Simulation summary

A gain peak (mostly the scissor of NH2 bonded to Si) in the infrared difference spectrum (after less before, reacting groups only, field normal to the surface, 20 cm-1 line width) of the step N-H* + MoCl5 → N-MoCl4* + HCl on β-Si3N4(0001) with 6.0 NH2/nm² and 6.0 NH/nm² (supercell cross-section 1.5 nm²) was studied in r2SCAN+rVV10 (remark: not checked against measurements; the product may have lower forms), where its per-cell gain in infrared absorption intensity, given as that of one equally tall line equals 94 km/mol.
4H-SiC (P63mc) with Sn on 1.56% of the Si sites (7.6×10²⁰ cm⁻³) (periodic array of neutral dopants, site beside 4 C (hexagonal), at the undoped r2SCAN lattice, site symmetry 3m, no spin-orbit coupling) was studied in TASK on r2SCAN geometries (remark: the same calculation in HSE06 missed its lab check; another form is close in energy, and other methods may prefer it), where its theoretical energy gap change due to doping, between the band edges of host character equals -0.003 eV.
The reaction C6H6N* + H2O → aniline + OH* at a full inhibitor layer of aniline (bound by aniline + OH* → C6H6N* + H2O; 4.2 per nm²) on Cu2O(100) with 5.6 bridging OH per 100 Å² (model for the native oxide on copper) (supercell area 1.43 nm², p_gas = 10 Pa) was studied in transition-state theory on optB88-vdW//r2SCAN+rVV10 (remark: r2SCAN+rVV10 missed its lab check on layers' densities and losses; a higher saddle may lie on the way; an unconfirmed saddle; the top comes before the co-reactant splits; with estimated vibrations), where its log₁₀ of the net reaction rate per surface site (s⁻¹) at 150 °C, side reactions ignored equals -8.4, its log₁₀ of the net reaction rate per surface site (s⁻¹) at 250 °C, side reactions ignored equals -6.2, its log₁₀ of the net reaction rate per surface site (s⁻¹) at 350 °C, side reactions ignored equals -4.9 and its log₁₀ of the net reaction rate per surface site (s⁻¹) at 450 °C, side reactions ignored equals -4.0.
Within r2SCAN meta-GGA, the H_i–O_i pair in zinc-blende SiGe (an ordered alloy, charge +1, C1 symmetry, atom: the defect's O, with 1 H, 1 Si and 1 Ge as neighbours) (remark: further local modes may be missing) is found to have an Einstein frequency along the stiffest axis (all other atoms fixed) of 906 cm-1, an Einstein wavenumber along the intermediate principal axis (all other atoms fixed) of 699 cm-1 and a ν̃_E (softest axis, all other atoms fixed) of 171 cm-1.
Within a collision-limit estimate on ωB97M(2)//PBE0-D3(BJ), the gas-phase reaction VMe4 → VMe3 + Me (remark: not checked against measurements) is found to have a log10 of the upper-bound first-order rate constant (s⁻¹) in the high-pressure limit at 200 °C of -7.2, a log10 of the upper-bound first-order rate constant (s⁻¹) in the high-pressure limit at 300 °C of -2.8 and a log10 of the upper-bound first-order rate constant (s⁻¹) in the high-pressure limit at 400 °C of 0.3.
the reaction CH3CHCH3* → CH3CCH3* + H* on Ni/Si-terminated NiSi(111) was studied in r2SCAN+rVV10//rev-vdW-DF2 (remark: the same calculation in rev-vdW-DF2 missed its lab check; the barrier may be too low, as DFT didn't follow the whole path), where its ETS − EIS, with the adsorbed reactant as initial state equals 1.48 eV.
Ni(CO)2 adsorbed on Al/Ni-terminated NiAl(110) was studied in rev-vdW-DF2, where its net QTAIM charge on the adsorbate equals -0.64 e, its Δφ on adsorption at 0.94 nm² per adsorbate equals 0.44 eV and its upper end of the adsorbate's harmonic vibrational spectrum equals 2018 cm-1.
yttrium and tantalum co-doped HfO2, monoclinic P21/c polymorph, 6.25% and 6.25% of cation sites respectively (in-plane cell vectors of the polar phase's (001) plane scaled by +2% biaxial strain, own orientation of lowest energy, one special quasi-random Hf28Y2Ta2O64 cell) was studied in r2SCAN+rVV10 (remark: not checked against measurements), where its shortest pseudocubic lattice parameter equals 5.125 Å, its intermediate axis length of the pseudocubic unit cell equals 5.131 Å and its longest edge of the pseudocubic cell equals 5.343 Å.
the P + Se system (two neutral atoms in free space) (lowest-energy electronic solution found, head-on encounter, energy as ECM) was studied in scalar-relativistic LDA (remark: not checked against measurements), where its distance of closest approach r0 at E = 1 eV equals 1.569 Å, its distance of closest approach r0 at E = 3 eV equals 1.522 Å, its distance of closest approach r0 at E = 10 eV equals 1.408 Å, its distance of closest approach r0 at E = 30 eV equals 1.232 Å, its distance of closest approach r0 at E = 100 eV equals 0.967 Å and its distance of closest approach r0 at E = 300 eV equals 0.720 Å.
The reaction [C4H11O3P]* + Mo(CO)6 → [C4H11O3P]Mo(CO)5* + CO at a full inhibitor layer of butylphosphonic acid (bound by BuPO3H2 → PC4H10O3* + ½ H2; 5.4 per nm²) on bare W(110) (1.48 nm² cell) was studied in rev-vdW-DF2//r2SCAN+rVV10 (remark: not checked against measurements; from a constrained structure, not a true saddle), where its ETS relative to the separated reactants equals 5.23 eV and its activation barrier relative to the adsorbed state equals 5.66 eV.
Within DFT (PBEsol), wurtzite AlN with Mg on 25% of the cation sites and Ta on 12.5% of the cation sites ((0001) film at -2% biaxial strain, one quasi-random Al30Mg12Ta6N48 cell, uniform polarization reversal through the layered hexagonal structure) (remark: the same calculation in r2SCAN+rVV10 missed its lab check; real films switch at far lower fields) is found to have an intrinsic coercive field from the maximum slope of the switching path, forward of 29.8 MV/cm and an ideal coercive field from the steepest point of the switching energy profile, backward of 28.1 MV/cm.
A Zr_La center in hexagonal La2O3 (P-3m1) was studied in r2SCAN with HSE06 band edges (remark: a charge may not be stable; a further charge may be stable; this method missed its lab check), where its minimum stable charge state equals -1 e.
the reaction CH2* → CH* + H* on Mo/Si-terminated tetragonal MoSi2(110) was studied in rev-vdW-DF2 (remark: not checked against measurements), where its reaction energy at infinite separation of the adsorbed species equals -0.51 eV.
Within r2SCAN meta-GGA, C-doped Σ13 (510)[001] symmetric tilt grain boundary in bcc Mo (most stable interstitial site, solute coverage of 1 atom per 0.76 nm²) (remark: this method missed its lab check) is found to have an energy of the segregated solute minus that of the solute on an interstitial site in bulk Mo of -2.65 eV.
O vacancy in low-density a-InGaZnO4 (density 4.75 g/cm³) (average of all samples) was studied in HSE06 (relaxed in HSE06) + transition-state theory with r2SCAN prefactors (remark: a learned potential made the glass; not checked against measurements), where its defect diffusivity at 100 °C in charge state +2, as log10(D in cm²/s) equals -22.9, its defect diffusivity at 200 °C in charge state +2, as log10(D in cm²/s) equals -18.3, its defect diffusivity at 300 °C in charge state +2, as log10(D in cm²/s) equals -15.4 and its defect diffusivity at 400 °C in charge state +2, as log10(D in cm²/s) equals -13.3.
One CH4 molecule in a-SiC:H (42 at.% H, Si40C44H60) (diffusion bottleneck in a single cell, its center 1.52 Å from the closest atom of the guest-free glass, closest contact d(H···H) = 1.77 Å) was studied in r2SCAN+rVV10 (remark: the glass is a bond-switching model; a lower path may be missing), where its jump distance equals 4.2 Å, its maximum host-atom displacement between the endpoints of the migration step equals 2.3 Å, its activation energy for that single hop out of the shallower well (coarser computational settings) equals 0.39 eV and its ETS − E(deeper site) for that single hop at coarser settings equals 1.59 eV.
Within rev-vdW-DF2, Nb substituting for Hf in free-standing monolayer 1T-HfSe2 (remark: not checked against measurements) is found to have a formation energy when neutral (from bcc Nb and hcp Hf) of 2.11 eV.
The band of the bend of OH bonded to Hf (2 modes per cell) at the reacting site before the step Hf-O-H* + SiH3(NiPr2) → Hf-O-SiH3* + HNiPr2 (earlier: HfCl4 binds at O-H and loses Cl as HCl, then H2O replaces the grafted group's Cl with OH, releasing HCl (three times)) on α-cristobalite SiO2(101) with 4.9 single silanols per nm² (1.6 nm² cell) was studied in rev-vdW-DF2 (remark: not checked against measurements; less sure, as it couples to atoms that were held), where its surface-normal component of the infrared intensity per cell equals 4.1 km/mol.
In-substituted wurtzite GaN (8.33% cation-site substitution) ((0001) film, biaxial strain ε = 0%, one quasi-random cation arrangement in a Ga44In4N48 cell) was studied in r2SCAN meta-GGA (remark: not checked against measurements), where its longitudinal wave velocity along the c axis at constant electric displacement equals 7.86 km/s.
Within r2SCAN+rVV10, a Ta atom (bonded to 5 N) of intact adsorbed Ta(NMe2)5 on clean Si-Co-Si trilayer-terminated CoSi2(111) (adsorbed at a surface density of 0.91 × 10¹⁴ per cm²) (remark: at best metastable, as a reacted form is lower) is found to have a minimum Ta–N bond length of 1.98 Å, a length of the longest tantalum–nitrogen bond of 2.37 Å and a height relative to the topmost heavy atom of the surface before adsorption of 3.7 Å.
Within scalar-relativistic r2SCAN, the Al + Se system (two neutral atoms in free space) (lowest of the calculated electronic states) is found to have a HOMO energy at 1.2 Å of -4.10 eV, a HOMO energy at 1.3 Å of -4.56 eV, a HOMO energy at 1.4 Å of -4.98 eV, a HOMO energy at 1.5 Å of -5.34 eV, a HOMO energy at 1.6 Å of -5.63 eV and a HOMO energy at 1.8 Å of -6.06 eV.
gaseous Be(BH4)2 in the saturated vapor over solid Be(BH4)2 (chain structure, space group I41cd, 8 formula units per primitive cell) was studied in r2SCAN-D4//rev-vdW-DF2 (remark: the same calculation in rev-vdW-DF2 missed its lab check on differences between like compounds; melting and decomposition are ignored), where its equilibrium mole fraction at the temperature corresponding to a vapor pressure of 1 mmHg equals 1.
the gas-phase reaction MnCp(CO)2(PF3) → MnCp(CO)(PF3) + CO was studied in ωB97M-V//PBE0-D3(BJ) (remark: this method missed its lab check; unsure, as CCSD(T) disagrees; a ground state's spin is unsure), where its enthalpy of bond dissociation at 298 K equals 188.2 kJ/mol, its free energy change ΔG for the reaction at 298 K, 1 bar equals 134 kJ/mol, its free energy change ΔG for the reaction at 500 K, 1 bar equals 97 kJ/mol and its free energy change ΔG for the reaction at 700 K, 1 bar equals 61 kJ/mol.
the cleavage of the Ge-H bond in Ge(GeH3)(OH)2-H (Ge cluster model) by aqueous HF2⁻ (3 extra explicit H2O, [etchant] = 1 M, associative pathway) was studied in LC-ωPBE-D3(BJ)/SMD//B3LYP-D4 (remark: this method missed its lab check; ωB97M-V's barriers for Ge and SiGe are far above those from measured etch rates), where its ΔG‡(25 °C, largest rise from reactants or any earlier minimum) equals 122.4 kJ/mol and its log10 k (Eyring, per bond, k in s⁻¹, 25 °C, 1 M etchant) equals -8.6.
dissociation of adsorbed CH3CH(CH3)NCHCNC(CH2)CH3 into adsorbed CH3CH(CH2)NCHCNC(CH2)CH3 and an adsorbed H atom on Ni-terminated δ-Ni2Si(100) (axes b < a < c) was studied in RPBE//rev-vdW-DF2, where its ETS − EIS, with the adsorbed reactant as initial state equals 1.42 eV.
Within HSE06 on r2SCAN+rVV10 geometries, bromine-doped 2H-MoS2 (P63/mmc) at a doping concentration of 2.3×10²¹ cm⁻³ (6.25% of S sites) (non-SOC calculation, bulk layered phase, ordered array of charge-neutral dopants, undoped lattice constants from r2SCAN+rVV10) (remark: not checked against measurements; the conduction band edge is ill-defined) is found to have a shift on doping of the fourth-lowest level into which the conduction band edge splits (majority spin) of 0.105 eV, a spectral weight of the fourth-lowest level into which the conduction band edge splits (majority spin) of 16 %, a shift on doping of the fifth-lowest level into which the conduction band edge splits (majority spin) of 0.402 eV and a spectral weight of the fifth-lowest level into which the conduction band edge splits (majority spin) of 7.0 %.
Within HSE06 (relaxed in HSE06), fluorine incorporated in place of oxygen in an amorphous In-Ga-O network (In-to-Ga ratio of 3 to 1) (remark: a learned potential made the glass; not checked against measurements) is found to have a std. dev. of ΔEr among sites (O vacancy filling, reactant ½F2, charge state +2 to +1, Fermi level at the CB minimum) of 0.43 eV.
Within r2SCAN + Boltzmann transport with a constant mean free path, Ta2V3Si (P6_3/mmc) (r²SCAN geometry) (remark: not checked against measurements) is found to have a transverse orbital magnetoresistance ratio averaged over three axes for field times mean free path of 100 T nm of 3.0 %, a transverse orbital magnetoresistance ratio averaged over three axes for field times mean free path of 1000 T nm of 54 %, a longitudinal Lorentz-force magnetoresistance Δρ/ρ0 (three-axis mean, B × mean free path = 100 T nm) of 1.2 % and a longitudinal Lorentz-force magnetoresistance Δρ/ρ0 (three-axis mean, B × mean free path = 1000 T nm) of 21 %.
an O vacancy near the interface of nitrided SiO2 on the polar faces of 4H-SiC (3.0 Å into the amorphous SiO2 from interface 1, the Si face, (0001), of 4H-SiC against nitrided SiO2, at a site bonded to 2 Si) was studied in HSE06 hybrid DFT (remark: one site in one model; this method missed its lab check), where its isotropic part of the 29Si hyperfine tensor at the atom with the largest spin, charge state +1 equals -1227.6 MHz.
Within r2SCAN+rVV10, the noncentrosymmetric orthorhombic Pca2₁ polymorph of Hf0.5Zr0.5O2 ((001) film, biaxial strain ε = -1%, one quasi-random cation arrangement in a Hf16Zr16O64 cell) is found to have a cell volume divided by the number of cation sites of 33.04 Å3, a mean polar shift of the anions from ideal fluorite positions of 0.296 Å and a σ∥ (mean in-plane stress, tensile positive) of -5.0 GPa.
a zero-bias junction of FE HfO2(001) (Pca2_1) with Ti-terminated TiN(111) on both sides (8 cation planes thick, rock-salt TiN strained to fit the film, abrupt single-domain model, polarization counted from cubic fluorite, at the interface that the polarization points toward) was studied in r2SCAN+rVV10 (remark: not checked against measurements), where its O(film)–Ti(electrode) contacts per unit interface area equals 12.7 per nm², its shortest distance from a film oxygen atom to an electrode titanium atom equals 1.98 Å, its mean interfacial bond length between film O and electrode Ti equals 2.12 Å, its Hf(film)–Ti(electrode) contacts per unit interface area equals 28.0 per nm², its shortest distance from a film hafnium atom to an electrode titanium atom equals 2.84 Å and its mean interfacial bond length between film Hf and electrode Ti equals 3.30 Å.
La2InGe2 (P4/mbm) (r²SCAN geometry) was studied in PBEsol + Boltzmann transport with a constant mean free path (remark: not checked against measurements), where its transverse orbital magnetoresistance ratio averaged over three axes for field times mean free path of 100 T nm equals 1.3 %, its transverse orbital magnetoresistance ratio averaged over three axes for field times mean free path of 1000 T nm equals 35 %, its longitudinal Lorentz-force magnetoresistance Δρ/ρ0 (three-axis mean, B × mean free path = 100 T nm) equals 0.60 % and its longitudinal Lorentz-force magnetoresistance Δρ/ρ0 (three-axis mean, B × mean free path = 1000 T nm) equals 14 %.